DFT results

According to DFT (r2SCAN), CdBeGe2P4(103) surface in I-4 (remark: may be polar) has a surface energy per unit area of 0.87 J m⁻².
According to DFT (r2SCAN), A15 SnTa3(321) surface has a surface energy per unit area of 2.20 J m⁻².
At the DFT (r2SCAN) level, the (114) surface of VW3 in Immm shows a surface energy per unit area of 3.76 J m⁻².
At the DFT (r2SCAN) level, L21 MnCo2Ge(210) surface shows a surface energy per unit area of 2.22 J m⁻².